{"formula": "PdAgAuSe", "sg": "Amm2", "case": "1 + 1 superlattice", "xc": "r2SCAN", "volume [Å³ per atom]": 18.5}
{"formula": "Ca4Mg3Cd", "sg": "Im-3m", "xc": "mBEEF", "remark": "doubtful: it includes the strain energy of another functional's geometry", "formation energy [eV per atom]": -0.15}
{"formula": "SrCaMg4In2O2", "sg": "P4/mmm", "case": "1/1 SL", "xc": "OFR2", "remark": "doubtful: it includes the strain energy of another functional's geometry", "formation energy [eV per atom]": -1.07}
{"formula": "HfLi2AgAuHg", "sg": "Pc", "case": "2/2 SL", "xc": "r2SCAN", "computed band gap [eV]": 0.00}
{"formula": "Sn2SeS", "sg": "P-1", "case": "2 + 2 superlattice", "xc": "r²SCAN+rVV10", "hole mass (harmonic mean over directions) [m_e]": 0.156}
{"formula": "CsKTl2Pb2", "sg": "P4mm", "xc": "PBEsol", "density of states within about 0.4 eV of the Fermi level [states/eV per atom]": 0.377}
{"formula": "Y6Ga2CN", "sg": "P4/mmm", "case": "1/1 SL", "xc": "HSE06", "remark": "doubtful: it includes the strain energy of another functional's geometry", "formation energy [eV per atom]": -0.89}
{"formula": "Ti2W2S5Se3", "sg": "Cm", "xc": "r²SCAN+D3(BJ)", "computed band gap [eV]": 0.00}
{"formula": "SrH2S2", "case": "two-dimensional crystal, bilayer, one layer rotated by 180°, H directly above S", "xc": "r²SCAN+rVV10", "computed band gap [eV]": 4.26}
{"formula": "Mg4PdPtCu6", "sg": "R-3m", "case": "2/2 SL", "xc": "PBEsol", "computed band gap [eV]": 0.00}
{"formula": "ZrVPt4Ga2", "sg": "P-6m2", "case": "1/1 SL", "xc": "r2SCAN", "transverse speed of sound in a polycrystal [km/s]": 1.887, "elastic Debye temperature [K]": 250.3}
{"formula": "Ti2CrCo", "sg": "P4/mmm", "xc": "HSE06", "density of states within about 0.4 eV of the Fermi level [states/eV per atom]": 0.623}